First-principles data

Within HSE, cubic TaKO3 is found to have a density of 7.027 g/cc, an average distance from each atom to its closest neighbor of 2.158 Å, a cell parameter a of 3.986 Å and an average distance d_avg from Ta to the 6 nearest atoms of 1.993 Å. In experiments on it, the density is 7.022 g/cm³ (cubic perovskite, calculated from crystal structure) and a = 3.99 Å (perovskite, cubic perovskite cell). Within r²SCAN, SnIr2Zr (Cmcm) is found to have a density of 13.68 g/cc, an average distance from each atom to its closest neighbor of 2.757 Å, a cell parameter a of 3.187 Å, a unit-cell parameter b of 12.51 Å, a cell parameter along the c axis of 7.240 Å and an average distance d_avg from Sn to the 9 nearest atoms of 2.902 Å. Within r²SCAN, PtPdSi (P63mc) is found to have a density of 12.07 g/cc, an average distance from each atom to its closest neighbor of 2.447 Å, a cell parameter a of 3.983 Å, a cell parameter along the c axis of 6.602 Å and an average distance d_avg from Si to the 7 nearest atoms of 2.455 Å. Within r2SCAN+D3(BJ), NbSeS (P-3m1) (2/2 superlattice) is found to have a density of 5.493 g/cc, an average distance from each atom to its closest neighbor of 2.514 Å, a cell parameter a of 3.425 Å, a cell parameter along the c axis of 12.14 Å, an average distance d_avg from Se to the 3 nearest atoms of 2.597 Å and an average distance d_avg from S to the 3 nearest atoms of 2.472 Å. Within r²SCAN, Ti3Zn (Pm-3m) is found to have a density of 5.408 g/cc, an average distance from each atom to its closest neighbor of 2.831 Å, a cell parameter a of 4.004 Å and an average distance d_avg from Zn to the 12 nearest atoms of 2.831 Å. Within r²SCAN, GaInP2 (P3m1) (3/3 superlattice) is found to have a density of 4.460 g/cc, an average distance from each atom to its closest neighbor of 2.430 Å, a cell parameter a of 4.000 Å, a cell parameter along the c axis of 19.87 Å, an average distance d_avg from In to the 4 nearest atoms of 2.512 Å and an average distance d_avg from Ga to the 4 nearest atoms of 2.413 Å. Within HSE, Y4C2SeS (R3m) (1/1 superlattice) is found to have a density of 5.221 g/cc, an average distance from each atom to its closest neighbor of 2.607 Å, a cell parameter a of 3.693 Å, a cell parameter along the c axis of 39.63 Å, an average distance d_avg from S to the 6 nearest atoms of 2.859 Å and an average distance d_avg from Se to the 6 nearest atoms of 2.936 Å. Within r2SCAN+D3(BJ), VZrTe4 (P-3m1) (1/1 superlattice) is found to have a density of 6.473 g/cc, an average distance from each atom to its closest neighbor of 2.809 Å, a cell parameter a of 3.850 Å, a cell parameter along the c axis of 13.04 Å, an average distance d_avg from Zr to the 6 nearest atoms of 2.882 Å and an average distance d_avg from V to the 6 nearest atoms of 2.736 Å. Within r²SCAN, Sn2Ge2SPoTe2 (Cmm2) (2/2 superlattice) is found to have a density of 6.136 g/cc, an average distance from each atom to its closest neighbor of 2.780 Å, a cell parameter a of 8.517 Å, a unit-cell parameter b of 12.24 Å, a cell parameter along the c axis of 9.127 Å and a mean Ge NN distance of 2.624 Å. Pb2SeS (P4/mmm) (3 + 3 superlattice) was studied in GGA-PBEsol, where its density equals 8.053 g/cc, its average distance from each atom to its closest neighbor equals 2.964 Å, its cell parameter a equals 4.249 Å, its cell parameter along the c axis equals 18.00 Å, its average distance d_avg from Se to the 6 nearest atoms equals 3.021 Å and its average distance d_avg from S to the 6 nearest atoms equals 2.985 Å. Within GGA-PBEsol, ErGdB3C2 (Amm2) (1/1 superlattice) is found to have a density of 7.632 g/cc, an average distance from each atom to its closest neighbor of 1.768 Å, a cell parameter a of 3.628 Å, a unit-cell parameter b of 3.353 Å, a cell parameter along the c axis of 13.63 Å and an average distance d_avg from Gd to the 10 nearest atoms of 2.633 Å. Within r2SCAN+D3(BJ), NbMoS4 (R-3m) (2 + 2 superlattice) is found to have a density of 4.664 g/cc, an average distance from each atom to its closest neighbor of 2.443 Å, a cell parameter a of 3.289 Å, a cell parameter along the c axis of 72.33 Å, an average distance d_avg from Nb to the 6 nearest atoms of 2.457 Å and an average distance d_avg from Mo to the 6 nearest atoms of 2.428 Å. Within r²SCAN, Ta2AsP (Pmm2) (2 + 2 superlattice) is found to have a density of 11.71 g/cc, an average distance from each atom to its closest neighbor of 2.558 Å, a cell parameter a of 3.379 Å, a unit-cell parameter b of 3.383 Å, a cell parameter along the c axis of 11.60 Å and an average distance d_avg from P to the 6 nearest atoms of 2.550 Å. Pt3RuNb2 (R-3m) was studied in GGA-PBEsol, where its density equals 15.12 g/cc, its average distance from each atom to its closest neighbor equals 2.712 Å, its cell parameter a equals 5.127 Å, its cell parameter along the c axis equals 12.62 Å and its average distance d_avg from Pt to the 6 nearest atoms equals 2.566 Å. Within r²SCAN, NiGaV6 (P-4m2) (2/2 superlattice) is found to have a density of 6.954 g/cc, an average distance from each atom to its closest neighbor of 2.376 Å, a cell parameter a of 4.683 Å, a cell parameter along the c axis of 9.453 Å, an average distance d_avg from Ni to the 12 nearest atoms of 2.604 Å and an average distance d_avg from Ga to the 12 nearest atoms of 2.649 Å. Cd3Nb (Pm-3m) was studied in r²SCAN, where its density equals 9.145 g/cc, its average distance from each atom to its closest neighbor equals 3.023 Å, its cell parameter a equals 4.275 Å and its average distance d_avg from Cd to the 12 nearest atoms equals 3.023 Å. When it is measured, a = 4.215 Å (ordered Cu3Au type). Within r²SCAN, AlZn2La2Ca2 (R-3m) (2/2 superlattice) is found to have a density of 4.276 g/cc, an average distance from each atom to its closest neighbor of 3.177 Å, a cell parameter a of 5.199 Å, a cell parameter along the c axis of 25.66 Å, an average distance d_avg from Ca to the 7 nearest atoms of 3.174 Å and an average distance d_avg from La to the 7 nearest atoms of 3.348 Å. SiGeSe2S2 (P21) (2 + 2 superlattice) was studied in HSE06+D3, where its density equals 3.338 g/cc, its average distance from each atom to its closest neighbor equals 2.193 Å, its cell parameter a equals 6.112 Å, its unit-cell parameter b equals 8.282 Å, its cell parameter along the c axis equals 13.02 Å and its β angle of the conventional unit cell equals 102.8 degrees. CrMgN2 (P63/mmc) was studied in r²SCAN, where its density equals 5.056 g/cc, its average distance from each atom to its closest neighbor equals 2.027 Å, its cell parameter a equals 2.783 Å, its cell parameter along the c axis equals 10.21 Å and its average distance d_avg from Cr to the 6 nearest atoms equals 2.000 Å. ZrTaV4 (F-43m) (1 + 1 superlattice) was studied in GGA-PBEsol, where its density equals 8.649 g/cc, its average distance from each atom to its closest neighbor equals 2.673 Å, its cell parameter a equals 7.150 Å, its average distance d_avg from Ta to the 16 nearest atoms equals 2.997 Å and its average distance d_avg from Zr to the 16 nearest atoms equals 2.997 Å. Within r²SCAN, Cu2SrBaGe4 (Amm2) (1/1 superlattice) is found to have a density of 6.145 g/cc, an average distance from each atom to its closest neighbor of 2.687 Å, a cell parameter a of 4.221 Å, a unit-cell parameter b of 4.568 Å, a cell parameter along the c axis of 18.01 Å and an average distance d_avg from Ba to the 15 nearest atoms of 3.436 Å. Within r²SCAN, PdFeLaSb2 (P4/nmm) is found to have a density of 8.538 g/cc, an average distance from each atom to its closest neighbor of 2.714 Å, a cell parameter a of 4.572 Å, a cell parameter along the c axis of 10.14 Å and an average distance d_avg from Fe to the 5 nearest atoms of 2.532 Å. Within r2SCAN+rVV10, SnGeS2 (Pmc21) (3/3 superlattice) is found to have a density of 4.618 g/cc, an average distance from each atom to its closest neighbor of 2.491 Å, a cell parameter a of 11.33 Å, a unit-cell parameter b of 4.451 Å, a cell parameter along the c axis of 10.93 Å and an average distance d_avg from Sn to the 3 nearest atoms of 2.637 Å. Within r²SCAN, Ni3Ir (Imm2) is found to have a density of 13.13 g/cc, an average distance from each atom to its closest neighbor of 2.521 Å, a cell parameter a of 2.588 Å, a unit-cell parameter b of 8.237 Å, a cell parameter along the c axis of 4.370 Å and an average distance d_avg from Ni to the 12 nearest atoms of 2.544 Å. CaSrO2 (R-3m) (2/2 superlattice) was studied in r²SCAN, where its density equals 4.265 g/cc, its average distance from each atom to its closest neighbor equals 2.484 Å, its cell parameter a equals 3.527 Å, its cell parameter along the c axis equals 34.64 Å, its average distance d_avg from Sr to the 6 nearest atoms equals 2.545 Å and its average distance d_avg from Ca to the 6 nearest atoms equals 2.448 Å. Within r²SCAN, TiSnS4 (P-4m2) (2 + 2 superlattice) is found to have a density of 3.736 g/cc, an average distance from each atom to its closest neighbor of 2.457 Å, a cell parameter a of 7.164 Å, a cell parameter along the c axis of 10.21 Å, an average distance d_avg from Sn to the 6 nearest atoms of 2.562 Å and an average distance d_avg from Ti to the 6 nearest atoms of 2.455 Å. Within r²SCAN, CdHgS2 (P4/nmm) (4 + 4 superlattice) is found to have a density of 7.532 g/cc, an average distance from each atom to its closest neighbor of 2.729 Å, a cell parameter a of 3.862 Å, a cell parameter along the c axis of 22.30 Å, an average distance d_avg from Cd to the 6 nearest atoms of 2.733 Å and an average distance d_avg from Hg to the 6 nearest atoms of 2.767 Å. GaCo3Zr4 (P4/mmm) was studied in GGA-PBEsol, where its density equals 7.844 g/cc, its average distance from each atom to its closest neighbor equals 2.728 Å, its cell parameter a equals 3.094 Å, its cell parameter along the c axis equals 13.52 Å and its average distance d_avg from Zr to the 13 nearest atoms equals 2.902 Å. Within r²SCAN, TaNbCo (P4/mbm) (1 + 1 superlattice) is found to have a density of 12.00 g/cc, an average distance from each atom to its closest neighbor of 2.563 Å, a cell parameter a of 6.072 Å, a cell parameter along the c axis of 4.994 Å, an average distance d_avg from Ta to the 15 nearest atoms of 2.970 Å and an average distance d_avg from Nb to the 15 nearest atoms of 2.975 Å. MoWP2Br2 (P3m1) was studied in r2SCAN+D3(BJ), where its density equals 7.280 g/cc, its average distance from each atom to its closest neighbor equals 2.494 Å, its cell parameter a equals 3.231 Å, its cell parameter along the c axis equals 12.65 Å and its average distance d_avg from P to the 3 nearest atoms equals 2.438 Å. Within GGA-PBEsol, ZnMgSi (Pmmn) (2/2 superlattice) is found to have a density of 3.495 g/cc, an average distance from each atom to its closest neighbor of 2.567 Å, a cell parameter a of 4.354 Å, a unit-cell parameter b of 6.138 Å, a cell parameter along the c axis of 8.375 Å and an average distance d_avg from Mg to the 4 nearest atoms of 2.698 Å. Cu6PdLi (P4/nmm) (2/2 superlattice) was studied in r²SCAN, where its density equals 8.556 g/cc, its average distance from each atom to its closest neighbor equals 2.546 Å, its cell parameter a equals 3.650 Å, its cell parameter along the c axis equals 14.41 Å, its average distance d_avg from Pd to the 12 nearest atoms equals 2.591 Å and its average distance d_avg from Li to the 12 nearest atoms equals 2.549 Å.